First-principles data

HSE06 predicts that the (110) face of Co-Ni-Cu compound Co₂NiCu₂ (I4mm, tetragonal) (6.9-Å-thick slab) (remark: doubtful: it includes the strain energy of another functional's geometry) has a surface energy of 1.5 J/m2.

r2SCAN predicts that the (0001) surface of Ag4CuS2 (R-3m) (21.3 Å film) has a surface energy of 0.2 J/m2.

PBEsol predicts that the (100) surface of Rb2PtTe2 (Immm) (4.0 Å film) has a surface energy of 0.5 J/m2.

BEEF-vdW predicts that the (11-20) surface of Ti2GaN (R3m) (5.9 Å film) (remark: doubtful: it includes the strain energy of another functional's geometry) has a surface energy of 2.1 J/m2.

r2SCAN+SOC predicts that the (100) face of lead gold iodide Pb₂AuI₇ (P1̄, triclinic) (12.9-Å-thick slab) (remark: doubtful: it includes the strain energy of another functional's geometry) has a surface energy of 0.1 J/m2.

r2SCAN gives LuTlPo₂(112̄0) surface (R3̄m, rhombohedral) (4.4-Å-thick slab) a surface energy of 0.3 J/m2.

HSEsol gives the (112̄0) face of cesium chromium telluride CsCrTe₂ (R3̄m, rhombohedral) (4.1-Å-thick slab) (remark: doubtful: it includes the strain energy of another functional's geometry) a surface energy of 0.3 J/m2.

LDA gives the (001) surface of ScCo4Sn2Ge4 (I-42m) (12.4 Å film) (remark: doubtful: it includes the strain energy of another functional's geometry) a surface energy of 1.6 J/m2.

HSE12 gives the (101̄0) face of iron aluminum germanide FeAl₆Ge₂ (P6̄2m, hexagonal) (5.8-Å-thick slab) (remark: doubtful: it includes the strain energy of another functional's geometry) a surface energy of 0.8 J/m2.

PBEsol gives the (010) surface of Cu2GeTe3 (Imm2) (6.3 Å film) a surface energy of 0.4 J/m2.

MACE-MPA-0 (machine-learned potential) predicts that the (100) surface of MnFeAl2 (I-4m2) (5.4 Å film) has a surface energy of 1.9 J/m2.

r2SCAN gives the (010) face of cesium iridium fluoride Cs₃IrF₆ (C2/m, monoclinic) (9.6-Å-thick slab) a surface energy of 0.3 J/m2.